Computed values

Q: What does PBEsol on r2SCAN+rVV10 geometries give for a substrate-free HfO2 film 6 cation layers thick, cut parallel to the (101) plane of the tetragonal P42/nmc crystal (indexed on a 3.6 × 3.6 × 5.2 Å cell, 1×2 cell, bare, doped with 2 Al for Hf and 1 O vacancy per 89 Å² cell, dopants in the outermost cation layer) (remark: the same calculation in r2SCAN+rVV10 missed its lab check; the doped film is only metastable with the dopants in the middle)?
A: The dopant site energy relative to the mid-film position (negative = more stable) is -0.418 eV per Al.